rev-vdW-DF2 run on HiPr-amd adsorbed on Ni/Si-terminated NiSi(010) (axes b < a < c), HiPr-amd: N,N'-diisopropylacetamidine finished: ΔE_ZPE upon adsorption = 0.03 eV, q_ads (Bader) = -1.25 e, adsorption-induced work function change at a coverage of one adsorbate per 1.73 nm² = -0.88 eV, largest harmonic frequency of the adsorbed species = 3324 cm-1
rev-vdW-DF2 run on AlHCl2 adsorbate on the Al/Ru-terminated RuAl(110) facet (remark: some starts fell apart, so it may be short-lived) finished: ΔE_ZPE upon adsorption = 0.01 eV, q_ads (Bader) = 0.13 e, adsorption-induced work function change at a coverage of one adsorbate per 1.01 nm² = 0.46 eV, largest harmonic frequency of the adsorbed species = 1675 cm-1
rev-vdW-DF2 run on AlCl2I adsorbed on the (100) facet of NiAl with Al as the terminating layer (remark: some starts fell apart, so it may be short-lived) finished: ΔE_ZPE upon adsorption = 0.01 eV, q_ads (Bader) = -1.32 e, adsorption-induced work function change at a coverage of one adsorbate per 1.0 nm² = 0.60 eV, largest harmonic frequency of the adsorbed species = 516 cm-1
rev-vdW-DF2 run on CO2 on aluminum-terminated D0₂₃-structured ZrAl3(110) finished: ΔE_ZPE upon adsorption = -0.01 eV, q_ads (Bader) = -1.74 e, adsorption-induced work function change at a coverage of one adsorbate per 1.47 nm² = 0.32 eV, largest harmonic frequency of the adsorbed species = 1251 cm-1
rev-vdW-DF2 run on Hacac adsorbed on Al-terminated Ni2Al3(10-11), Hacac: acetylacetone (enol) finished: ΔE_ZPE upon adsorption = 0.01 eV, q_ads (Bader) = -1.67 e, adsorption-induced work function change at a coverage of one adsorbate per 1.21 nm² = -0.30 eV, largest harmonic frequency of the adsorbed species = 3070 cm-1
rev-vdW-DF2 run on CH3C(CH2)NH2 adsorbed on θ-CuAl2(101) (Al/Cu-terminated) finished: ΔE_ZPE upon adsorption = 0.04 eV, q_ads (Bader) = -0.07 e, adsorption-induced work function change at a coverage of one adsorbate per 1.41 nm² = -0.81 eV, largest harmonic frequency of the adsorbed species = 3463 cm-1